First-principles data

We ran DFT (r2SCAN) on a (10-11)-oriented surface of hexagonal TiSe (P-6m2) and found that its E_surf is 1.2 J/m². We ran DFT (r2SCAN) on the (10-12) surface of V4AlC3 MAX phase (P63/mmc) and found that its E_surf is 2.4 J/m². When the (132) surface of Mn5Co6Al (Cmmm) is calculated with DFT (r2SCAN), the E_surf is 2.4 J/m². When a (100)-oriented surface of orthorhombic Sr2SnS4 (Ama2) is calculated with r2SCAN+rVV10, the E_surf is 0.6 J/m². When a (100)-oriented surface of monoclinic Ca4Ni2RhC5 (C2/m) (no spin) is calculated with DFT (r2SCAN), the E_surf is 1.1 J/m². When a (012)-oriented surface of orthorhombic BaLaAgS3 (Pnma) is calculated with r2SCAN+rVV10, the E_surf is 0.8 J/m². When a (12-32)-oriented surface of rhombohedral V8Ga (R-3) is calculated with DFT (r2SCAN), the E_surf is 2.5 J/m². We ran DFT (r2SCAN) on a (100)-oriented surface of tetragonal Ba3SrCa2Mo2O12 (P-4m2) and found that its E_surf is 1.1 J/m². We ran r2SCAN+rVV10 on a (211)-oriented surface of tetragonal Ga2SiSe (I-42d) and found that its E_surf is 0.9 J/m². When a (010)-oriented surface of monoclinic YBiO4 (P2/c) is calculated with DFT (r2SCAN), the E_surf is 1.0 J/m². We ran DFT (r2SCAN) on a (11-20)-oriented surface of rhombohedral MnRh4Ge2 (R-3m) and found that its E_surf is 1.7 J/m². When a (211)-oriented surface of cubic Sc4IrGa12 (Im-3m) is calculated with DFT (r2SCAN), the E_surf is 1.2 J/m².